Simulation summary

LAK on r2SCAN geometries run on melt-quenched amorphous InGaZnO4 (quench rate 270 K/ps), H atom (neighbours Ga at 1.55 Å (which has 3 O); nearest O at 2.79 and 2.84 Å) at an O vacancy holding one H (charge -1; as H on metal; the missing O was bonded to 1 In, 1 Ga and 2 Zn; nearest metals Ga at 1.9 Å, Zn at 2.4 Å, Zn at 2.5 Å, In at 2.9 Å and Ga at 3.4 Å) (remark: such values missed their lab check, which had only other elements; a learned potential made the glass; it may ionize in a larger cell; metals trap two of the electrons, and in HSE06 such forms are almost never as stable as charge +1) finished: ²H NMR quadrupolar coupling parameter C_Q = 0.083 MHz, asymmetry parameter η of the electric field gradient tensor = 0.01